DFT results

r2SCAN gives Mo (bcc) sigma-5 (310)[001] symmetric tilt boundary containing Cu (replacing molybdenum 1.2 Å from the grain-boundary plane, one solute atom for every 0.78 nm²) (remark: this method missed its lab check) a segregation energy from substitutional solution in bulk molybdenum (negative when the solute is bound) of -0.54 eV.